Formula, Space group, Case, Method, Remark, Result, experimental value
3C-SiC, F-43m, Be on Si's site, DD-RSH-CAM, -, ε(0/-1) − E_v 0.62 eV; E_c − ε(0/-1) 1.82 eV; ε(-1/-2) − E_v 1.42 eV; E_c − ε(-1/-2) 1.02 eV, "SiC (6H, P63mc): defect level above the valence band = 0.6 eV (for Be, acceptor), defect level above the valence band = 0.32 eV (for Be, 280 to 420 K, acceptor, photoluminescence); SiC (phase not stated): defect level above the valence band = 0.42 eV (for Be, Hall mobility, acceptor, one of two levels of double acceptor, simplified analysis, Hall measurements)"
YPdGe, "Imm2, no. 44", r2SCAN-optimized geometry with lattice parameters a < c < b, PBEsol + Boltzmann transport with a constant mean free path, not checked against measurements, transverse orbital magnetoresistance ratio averaged over three axes for field times mean free path of 100 T nm 3.8 %; transverse orbital magnetoresistance ratio averaged over three axes for field times mean free path of 1000 T nm 96 %; orbital Δρ_∥/ρ_0 averaged over three axes at Bℓ = 100 T·nm 1.4 %; orbital Δρ_∥/ρ_0 averaged over three axes at Bℓ = 1000 T·nm 22 %, -
clean ruthenium (0001) surface, -, "reaction C6H6N* + NH3 → aniline + NH2* at a full inhibitor layer of aniline (bound by aniline → C6H6N* + ½ H2; 1.9 per nm²), 1.57 nm² periodic slab, gas held at 10 Pa", transition-state theory on rev-vdW-DF2//r2SCAN+rVV10, r2SCAN+rVV10 missed its lab check on layers' densities and losses, "Arrhenius activation energy for reaction from the adsorbed state (250 °C) 0.18 eV; log10 of the first-order rate constant for reaction of the adsorbed species, in s⁻¹, at 250 °C 11.1; log10 of the backward rate constant (s⁻¹) at 250 °C 13.0; Arrhenius desorption energy E_des of the gaseous product, T = 250 °C 2.41 eV; decadic logarithm of the rate constant for release of the gaseous product from the surface in s⁻¹ at 250 °C -3.8; log10 of the reactive sticking coefficient at 250 °C -15.6", -
"Sc,V-codoped polar orthorhombic ZrO2 (Pca2₁) with 3.12% Sc and 3.12% V on the cation sites", -, "relaxed lattice parameters and positions (zero stress), one Zr30ScVO64 SQS, no configurational averaging", PBEsol, not checked against measurements, cell parameter a 5.265 Å; b-axis length 5.040 Å; cell parameter c 5.065 Å, -
anatase TiO2 supercell of 16 formula units containing 2 N substituted for O and 1 O vacancy, -, "lowest arrangement found, stress-free, space group Pm, the ideal anatase cell's axes a ≤ b, single domain at 0 K and fixed strain", r2SCAN+rVV10 with PBEsol's Born charges and ε∞, this method missed its lab check, ⟨ε_s⟩ 40.2; static dielectric constant along a 43.9; total (electronic + ionic) dielectric constant along b 50.8; c-axis static κ 25.8, -
AlN(10-10) surface with one NH2 bonded to each topmost Al atom and one H to each topmost N atom, -, "reaction N-H* + GaMe3 → N-GaMe2* + CH4 (first ligand exchange), simulation cell of area 0.93 nm²", r2SCAN+rVV10, -, newly formed Ga–N bond distance in the final state 1.85 Å, -
amorphous Al2O3 with 7.2 OH per nm², -, "reaction [C6H6N]* + Mo(NtBu)2(NMe2)2 → NMe2* + [C6H6N]Mo(NtBu)2(NMe2) (Mo(NtBu)2(NMe2)2 = bis(tert-butylimido)bis(dimethylamido)molybdenum) at a full inhibitor layer of aniline (bound by aniline + OH* → C6H6N* + H2O; 4.5 per nm²), 1.11 nm² cell", ωB97M-V//r2SCAN+rVV10, "not checked against measurements; a higher saddle may lie on the way; a surface atom is drawn up, over an unknown barrier; an inhibitor lifts off the surface, over an unknown barrier; from a constrained structure, not a true saddle; includes a rearrangement of the surface; one patch of a glass that a learned potential made; the slab has a lower form; the top may be a constrained point on the way into the layer", transition-state energy referenced to the reactants at infinite separation 2.57 eV, -
reaction Zn(N(CH3)2)(C2H5)* → Zn(N(CH3)2)* + C2H5* on Mo(110), -, -, harmonic transition-state theory on optB88-vdW//rev-vdW-DF2, the same calculation in rev-vdW-DF2 missed its lab check on barriers, "log10 of the forward rate coefficient in s⁻¹ at 200 °C 8.0; log10 of the forward rate coefficient in s⁻¹ at 300 °C 8.6; log10 of the forward rate coefficient in s⁻¹ at 400 °C 9.0; log10 of the site-normalized backward rate constant in s⁻¹ at unit coverages, 300 °C 5.3; base-10 logarithm of the reactive sticking coefficient at 300 °C 0.0", -
surface reaction CH3C(CH)O(ads) + O(ads) → CH3C(C)O(ads) + OH(ads) on Ni(111), -, -, r2SCAN+rVV10//rev-vdW-DF2, not checked against measurements, ΔE_rxn (species adsorbed separately) 0.18 eV, -
manganese at the coincidence-lattice interface of ruthenium (0001) with the nitrogen-terminated (111) face of TiN, -, "substituting on the most compressed Ru site, one solute atom per 1.01 nm², matched at 16:13 surface cells, rotated by 13.9°, TiN strained by 0.3% and 0.3%", r²SCAN, "not checked against measurements; an idealized interface, with no sites tried inside the TiN", energy change on moving the solute from a substitutional site in bulk Ru to the segregation site -0.93 eV, -
Si, P63/mmc, "S on Si's site at the I3 (T2) stacking fault on (0001), charge 0", r2SCAN (VASP), -, Bader charge on S at the site closest to the fault plane -1.1 e; minimum S–Si separation for the site nearest the fault plane 2.434 Å; distance of the S atom from its nominal position when occupying the site nearest the fault plane 0.01 Å; Bader charge of S far from the fault -1.0 e; distance from S to its nearest Si neighbor in the bulk-like region far from the fault 2.434 Å; off-site shift Δr(S) at a site remote from the fault 0.01 Å, -
gallium nitride (GaN), -, "K_Ga defect, defect charge -2, conc. 1E20 cm-3, w/o free-carrier scattering, directional avg.", r2SCAN + T-matrix and Boltzmann transport, this method missed its lab check on dopants that give free carriers; the defect's scattering is probably a little low, lattice thermal conductivity at 300 K with a boundary scattering length of 20 nm 15.5 W m⁻¹ K⁻¹; lattice thermal conductivity at 300 K with a boundary scattering length of 100 nm 32.2 W m⁻¹ K⁻¹; lattice thermal conductivity at 300 K with a boundary scattering length of 1000 nm 55.1 W m⁻¹ K⁻¹, -
a 4-atom Co cluster on bare TiC(100), -, -, r2SCAN+rVV10, "this method missed its lab check; reactions weren't searched for, so a lower one may exist", relative energy of the surface-bond-cleaving geometry versus the lowest-lying intact geometry -0.43 eV, -
amorphous In-Ga-Zn oxide (In:Ga:Zn = 1:3:6), -, "Zn atom (bonded to 4 O; 3.49 Å from the defect) at interstitial H (charge -1; as H on metal; nearest metals Ga at 1.6 Å, Zn at 1.9 Å, Ga at 2.5 Å, Zn at 3.2 Å and Zn at 3.5 Å)", HSE06 on r2SCAN geometries, such values missed their lab check; a learned potential made the glass; usually not the lowest form at this charge, ⁶⁷Zn quadrupolar coupling constant C_Q 24.4 MHz, -
"one Ru atom on free-standing monolayer 1H-WS2 with two S vacancies, one in each face and as close as they can be", -, -, r2SCAN+rVV10, this method missed its lab check; the saddle is unconfirmed, "energy of the transition state for crossing the sheet, with the free atom as zero -1.22 eV; energy relative to bulk Ru at the transition state for passing through 5.46 eV; saddle-point energy for permeation through the sheet, relative to an adatom on the pristine sheet 1.31 eV", -
the gas-phase dissociative ionization e⁻ + SiHFClBr → SiHFCl⁺ + Br + 2 e⁻, -, -, CCSD(T)//ωB97X-D3(BJ), not checked against measurements, minimum energy thermochemically required for the reaction at 0 K 12.10 eV, -
a-SiO2 with an OH site density of 4.1 sites/nm², -, "tetrakis(dimethylamido)titanium adsorbed on a full inhibitor layer of bis(dimethylamino)dimethylsilane (bound by SiMe2(NMe2)2 + H* → SiC4H12N* + C2H7N; 2.1 per nm²), less one molecule per cell,, 1.45 nm² periodic slab, gas held at 10 Pa", transition-state theory on rev-vdW-DF2//r2SCAN+rVV10, not checked against measurements; one patch of a glass that a learned potential made; the reference layer relaxed to a lower form; the slab has a lower form; with estimated vibrations, "log10 θ_eq of the intact molecule at 250 °C, neglecting reactions -9.5", -
In-Zn-O in the amorphous phase (In:Zn at. ratio 1:3), -, "O atom (bonded to 2 In and 2 Zn; 2.88 Å from the defect) at an O vacancy holding one H (charge +1; as H on metal; the missing O was bonded to 2 In and 2 Zn; nearest metals In at 2.1 Å, Zn at 2.2 Å, In at 2.5 Å, Zn at 2.7 Å and Zn at 2.7 Å)", r²SCAN, "not checked against measurements; a learned potential made the glass; without the cell's charged background, about 0.2 eV higher per unit of positive charge; with the core hole its sign may differ", "O 1s binding energy shift in the initial-state approximation, relative to the O mean in the pristine film 0.23 eV; initial-state chemical shift of the O 1s XPS binding energy from the same atom's defect-free value 0.18 eV", -
monoclinic arsenic triselenide, "P21/c, no. 14", "Mo_As defect, site 4e (3 × Se, mean bond length 2.43 Å)", HSE06, -, Mo–Se nearest-neighbour bond length for charge -1 2.48 Å; off-centre displacement of the Mo atom at charge -1 0.73 Å, -
the gas-phase dissociative electron attachment e⁻ + AsH(NH2) → AsH⁻ + NH2, -, -, B2GP-PLYP-D3(BJ)//ωB97X-D3(BJ), not checked against measurements, minimum energy thermochemically required for the reaction at 0 K 1.74 eV, -
hydroxylated (-111) surface of monoclinic HfO2 with 2.3 terminal OH/nm² and 2.3 bridging OH/nm², -, "gain peak (mostly the C-C stretch of CH bonded to two C) in the infrared difference spectrum (after less before, reacting groups only, field normal to the surface, 20 cm-1 line width) of the step OH* + aniline → NHPh* + H2O, simulation cell of 1.3 nm²", r2SCAN+rVV10, not checked against measurements; the product may have lower forms, ΔI_IR gained per cell (equal-height single line) 21 km/mol, -
low-density amorphous InGaZnO4 (5.53 g/cm³), -, "O atom (bonded to 1 In and 2 Ga; 3.46 Å from the defect) at an O vacancy (charge 0; the missing O was bonded to 1 Ga and 2 Zn; nearest metals Ga at 1.4 Å, Zn at 1.8 Å, Ga at 2.9 Å, Zn at 3.1 Å and Ga at 3.8 Å)", r²SCAN, not checked against measurements; a learned potential made the glass; with the core hole its sign may differ, "O 1s binding energy shift in the initial-state approximation, relative to the O mean in the pristine film 0.14 eV; initial-state chemical shift of the O 1s XPS binding energy from the same atom's defect-free value -0.16 eV", -
Ge (Fd-3m) with P on 1.56% of the Ge sites (6.8×10²⁰ cm⁻³), -, "periodic array of neutral dopants, at the undoped r2SCAN lattice, no spin-orbit coupling, conduction band edge taken at L", LAK on r2SCAN geometries, not checked against measurements, "energy separation of the Γ valley from the lowest conduction band minimum in the undoped crystal 0.032 eV; Gamma-valley energy shift with respect to the CB edge due to doping -0.024 eV; energy above the CBM of the electron valley 0.81 of the way from the zone center to X, without doping 0.301 eV; doping-induced change in the Δ-valley energy (k = 0.81 ΓX) relative to the conduction band edge 0.009 eV", -
aqueous etch step in which water breaks the Ge-H bond of SiGe (modeled as the cluster Ge(SiH3)2(OH)-H), -, "microsolvated by 3 additional waters, in pure water, direct adduct-free channel", ωB97M-V/SMD//B3LYP-D4, this method missed its lab check, "electronic energy of the reactant complex relative to the isolated reactants -31.5 kJ mol⁻¹; electronic energy of the transition state relative to the separated reactants (Ge-O forms, Ge-H breaks and 2 H transfers) 132.4 kJ/mol; electronic energy of the post-reactive complex measured from the reactants at infinite separation -21.1 kJ mol⁻¹", -